DFT results

Q: What does r2SCAN give for ReAl2Sn [P21/c]?
A: The E_f is -0.08 eV per atom.

Task: estimate the r2SCAN+rVV10 result for LiIn2N2 [R-3m].
Answer: E_f -0.04 eV per atom

Q: What does vdW-DF-cx give for BiS [P-3m1]?
A: The E_f is -0.32 eV per atom.

Q: What does r2SCAN+rVV10 give for Li4C3 [C2/m]?
A: The E_f is -0.10 eV per atom.

Q: What does r2SCAN give for Nd2Cu3Zn3Ge3 [P-62m]?
A: The E_f is -0.43 eV per atom.

Task: estimate the r2SCAN result for Al2CO [Pmc21].
Answer: E_f -1.43 eV per atom

Task: estimate the r2SCAN result for Hf2Ir5Be2Al [P4/mbm].
Answer: E_f -1.02 eV per atom

Q: What does r2SCAN+rVV10 give for NaLi2In3Se3S3 [Cm]?
A: The E_f is -1.04 eV per atom.

Q: What does r2SCAN give for Sr2SnO4 [P4_2/ncm]?
A: The E_f is -2.65 eV per atom.

Task: estimate the r2SCAN+rVV10 result for MgAl2Si2 [P-3m1].
Answer: E_f -0.02 eV per atom

Task: estimate the r2SCAN result for NiPdSi [P-62m].
Answer: E_f -0.61 eV per atom

Q: What does r2SCAN give for ordered W0.5Mo0.5Si2 [P4/mmm]?
A: The E_f is -0.39 eV per atom.

Q: What does r2SCAN+rVV10 give for CuGa [P-6m2]?
A: The E_f is -0.02 eV per atom.

Task: estimate the r2SCAN+rVV10 result for BaSnN2 [R-3m].
Answer: E_f -0.31 eV per atom

Task: estimate the r2SCAN+rVV10 result for V2WO8 [Pmmn].
Answer: E_f -2.41 eV per atom

In the lab, MgO (periclase) shows a formation enthalpy of -143.81 kcal/mol, or -3.1181 eV/atom (single crystal, 298.15 K, macrocrystal).
Task: estimate the HSE06 result for MgO [F-43m].
Answer: E_f -2.67 eV per atom

Q: What does r2SCAN give for Bi2ZnO6 [P4_2/mnm]?
A: The E_f is -1.05 eV per atom.

Task: estimate the r2SCAN result for Ca2HgAsP [Cmc2_1].
Answer: E_f -1.00 eV per atom

Q: What does r2SCAN+rVV10 give for Cd5P2I4 [P31m]?
A: The E_f is -0.45 eV per atom.

Q: What does r2SCAN give for ScZrTa2N4 [P-3m1]?
A: The E_f is -1.67 eV per atom.

Q: What does r2SCAN+rVV10 give for CsRb2Ag2GaS4 [P2_1/c]?
A: The E_f is -0.97 eV per atom.

Q: What does r2SCAN+rVV10 give for Cu2MgSe6 [Pnnm]?
A: The E_f is -0.39 eV per atom.

Q: What does r2SCAN give for NiAs-type BeTe [P63/mmc]?
A: The E_f is 0.09 eV per atom.

Q: What does r2SCAN give for Ti4Ag9C3 [P-3m1]?
A: The E_f is -0.38 eV per atom.

Q: What does HSE06 give for keutschite (AgCu2AsS4)?
A: The E_f is -0.26 eV per atom.

Q: What does r2SCAN give for La2AuGe3 [Imm2]?
A: The E_f is -0.88 eV per atom.

Q: What does r2SCAN give for rock-salt LuSe?
A: The E_f is -1.76 eV per atom.

Q: What does r2SCAN give for BF3 [Pm-3m]?
A: The E_f is -2.09 eV per atom.

Q: What does r2SCAN give for Ba7PbMn6O20 [Cm]?
A: The E_f is -2.54 eV per atom.

Q: What does r2SCAN give for TiSn2GeO6 [R3m]?
A: The E_f is -1.92 eV per atom.

Q: What does r2SCAN give for Ta11Al4 [P42/mnm]?
A: The E_f is -0.20 eV per atom.

Task: estimate the r2SCAN result for RhIrO4 [Cmmm].
Answer: E_f -0.98 eV per atom